Computed values

| crystal | space group | theory | frequency-pressure slope of the highest phonon mode [cm-1/GPa] | Gruneisen parameter of the highest phonon mode | min. Grüneisen γ (modes ≥ 50 cm-1) | bulk modulus of elasticity [GPa] |
|---|---|---|---|---|---|---|
| Al$_2$Se$_3$ | Cc | r²SCAN | 5.2 | 0.39 | 0.0 | 32 |